DFT results

Q: What does r²SCAN give for SmPdAl in Pnma?
A: The formation energy from the elements is -0.89 eV per atom.

Task: estimate the r²SCAN result for Sr8Ga7 in P213.
Answer: density ρ 4.10 g cm⁻³, energy above the lowest-energy combination of other phases -32 meV atom⁻¹, energy of cohesion 2.76 eV per atom and total DOS at the Fermi energy 0.15 per eV per atom

Q: What does r²SCAN+rVV10 give for TlAsO2 in Pbcm?
A: The V/N is 17.9 Å3/atom.

Experimentally, GdRh (phase not stated) has a saturation moment per atom of 3.3 μB (4.2 K).
Task: estimate the r²SCAN result for GdRh in Pm-3m.
Answer: maximum magnetic moment on an individual atom 7.08 μ_B, μ0M 1.98 T, unsigned degree of spin polarisation at EF 1 % and energy advantage of parallel spin alignment over the best alternative arrangement 12 meV per magnetic atom

Q: What does r²SCAN give for CeRhSi2 in Cmcm?
A: The density ρ is 6.70 g cm⁻³, the energy above the lowest-energy combination of other phases is 14 meV atom⁻¹, the energy of cohesion is 5.66 eV per atom and the total DOS at the Fermi energy is 0.87 per eV per atom.

Q: What does spin-polarised G0W0 from r²SCAN+U (with r²SCAN+U's spin-orbit coupling added) give for Fe2GeO4 in Fd-3m (start: r²SCAN+U)?
A: The SOC-corrected offset of the lowest empty d level above the CBM in one-shot GW starting from r2SCAN+U is 1.27 eV.

Task: estimate the r²SCAN result for Ta4In in R-3m.
Answer: elastic shear modulus 53 GPa and elastic modulus (E) 146 GPa

Q: What does r²SCAN give for the (100) surface of SrPtGe3 in I4mm (slab: large)?
A: The r²SCAN adsorption energy of H is -0.156 eV, the CO adsorption energy (r2SCAN) is -0.99 eV and the ΔE(H*) − ΔE(CO*) computed with r2SCAN is 0.83 eV.

Experimentally, MoB2 (P6/mmm) has a band gap of 0 eV (hexagonal, metallic, no gap).
Q: What does r²SCAN give for alpha-MoB2?
A: The calculated band gap Eg is 0.00 eV.

Q: What does r²SCAN give for the (0001) surface of ScBC in P63/mmc?
A: The specific surface energy is 2.35 J m-2.

Q: What does r²SCAN give for Cu2GeTeS2 in Cc?
A: The calculated band gap Eg is 0.08 eV.

Q: What does r²SCAN give for LiHf2N3 in Cmcm?
A: The V/N is 13.4 Å3/atom.

Task: estimate the HSE06, of the electrons alone, at long wavelengths result for Nd2O2(O2) in C2/m.
Answer: birefringence Δn 0.065 and refractive index n 1.945

Q: What does r²SCAN+rVV10, without spin-orbit coupling, over all directions give for Ba2MgZr3O9 in P4/mmm?
A: The CBM effective mass is 0.97 m0.

Q: What does r²SCAN+rVV10 give for ordered AgTe0.5Se1.5 in Cc?
A: The bulk modulus K is 26 GPa.

Task: estimate the r²SCAN+rVV10 result for Sm5Bi4Te in I4/m.
Answer: elongation of the Wulff shape 1, flatness of the Wulff construction 1, average surface energy of the equilibrium crystal shape 0.66 J m-2, E_form (5 nm NP) -1.114 eV per atom, sphericity of the equilibrium crystal shape 0.81 and proportion of the equilibrium crystal habit covered by {001} faces 33.4 %